Calculated properties

At the DFT-PBEsol level, FeCo2Ni5 (Cmmm, No. 65) shows an alloy formation enthalpy from the Cmmm parent compounds Co3Ni5 and Fe3Ni5 of 5.329 meV atom⁻¹, a polycrystalline Poisson's ratio ν (Hill average) of 0.292, a polycrystalline longitudinal elastic wave velocity v_l of 6.404 km/s, a polycrystalline shear wave velocity of 3.469 km/s and a Θ_D (elastic) of 526.5 K.